First-principles data

[optB86b-vdW on r²SCAN geometries] Ta₂N in P-31m, Hf impurity, Δμ_i ≤ 0 and vacancy E_f ≥ 0 as the only bounds on the rich limits, no limits from other compounds (remark: the same calculation in r2SCAN missed its lab check): equilibrium activation energy Q for diffusion via Ta vacancies in the Ta-rich limit, measured from its lowest-energy site = 6.22 eV, equilibrium activation energy for diffusion by the Ta vacancy mechanism, relative to its most stable site (N-rich limit) = 4.67 eV